## an isolated pair of neutral Mo and Sb atoms, lowest electronic state found, classical scattering by the repulsive part of the potential, by centre-of-mass energy
scalar-relativistic r2SCAN results
remark: not checked against measurements
transport cross-section σtr at E = 100 eV: 5.49 Å²
transport cross-section σtr at E = 300 eV: 3.43 Å²
transport cross-section σtr at E = 1000 eV: 1.89 Å²
transport cross-section σtr at E = 3000 eV: 1.03 Å²

## pair of neutral Ti and Au atoms in vacuum, lowest electronic state found, classical scattering by the repulsive part of the potential, by centre-of-mass energy
scalar-relativistic PBE0 results
remark: not checked against measurements
transport cross-section σtr at E = 100 eV: 4.33 Å²
transport cross-section σtr at E = 300 eV: 2.77 Å²
transport cross-section σtr at E = 1000 eV: 1.57 Å²
transport cross-section σtr at E = 3000 eV: 0.843 Å²

## an isolated pair of neutral Pd and Lu atoms, lowest electronic state found, classical scattering by the repulsive part of the potential, by centre-of-mass energy
scalar-relativistic MP2 results
remark: not checked against measurements
transport cross-section σtr at E = 100 eV: 4.74 Å²
transport cross-section σtr at E = 300 eV: 3.19 Å²

## an isolated pair of neutral Cs and Lu atoms, lowest electronic state found, classical scattering by the repulsive part of the potential, by centre-of-mass energy
scalar-relativistic Hartree-Fock results
remark: not checked against measurements
transport cross-section σtr at E = 100 eV: 6.19 Å²
transport cross-section σtr at E = 300 eV: 3.80 Å²
transport cross-section σtr at E = 1000 eV: 2.11 Å²
transport cross-section σtr at E = 3000 eV: 1.18 Å²

## an isolated pair of neutral C and Zn atoms, lowest electronic state found, classical scattering by the repulsive part of the potential, by centre-of-mass energy
scalar-relativistic r2SCAN results
remark: not checked against measurements
transport cross-section σtr at E = 100 eV: 2.02 Å²
transport cross-section σtr at E = 300 eV: 1.12 Å²
transport cross-section σtr at E = 1000 eV: 0.533 Å²
transport cross-section σtr at E = 3000 eV: 0.220 Å²

## pair of neutral Al and Au atoms in vacuum, lowest electronic state found, classical scattering by the repulsive part of the potential, by centre-of-mass energy
scalar-relativistic r2SCAN results
remark: not checked against measurements
transport cross-section σtr at E = 100 eV: 3.98 Å²
transport cross-section σtr at E = 300 eV: 2.47 Å²
transport cross-section σtr at E = 1000 eV: 1.28 Å²
transport cross-section σtr at E = 3000 eV: 0.645 Å²

## pair of neutral Be and Lu atoms in vacuum, lowest electronic state found, classical scattering by the repulsive part of the potential, by centre-of-mass energy
scalar-relativistic MP2 results
remark: not checked against measurements; less sure, as one determinant describes the pair poorly
transport cross-section σtr at E = 100 eV: 2.36 Å²
transport cross-section σtr at E = 300 eV: 1.30 Å²
transport cross-section σtr at E = 1000 eV: 0.603 Å²
transport cross-section σtr at E = 3000 eV: 0.266 Å²

## an isolated pair of neutral Sr and Os atoms, lowest electronic state found, classical scattering by the repulsive part of the potential, by centre-of-mass energy
scalar-relativistic CCSD(T) results
remark: not checked against measurements
transport cross-section σtr at E = 100 eV: 4.88 Å²
transport cross-section σtr at E = 300 eV: 3.25 Å²
transport cross-section σtr at E = 1000 eV: 1.89 Å²